Simulation summary

crystal & system & theory & computed electronic band gap [eV] \\
\hline
BaTe & (110) slab, about 10 Å thick, with Ca for the outermost Ba & PW91 & 1.57 \\